the reaction CH3C(CH2)(CH3)NH2* + O* → CH3C(CH)(CH3)NH2* + OH* on Ru(0001); rev-vdW-DF2; carbon-hydrogen distance in the activated complex (bond being broken) 1.56 Å; transition-state H–O distance for the bond being formed 1.27 Å; magnitude of the imaginary frequency at the transition state in the rigid-slab approximation 1517 cm-1; q_Bader(ads) at the TS -0.88 e; ZPE correction to Ea,fwd -0.14 eV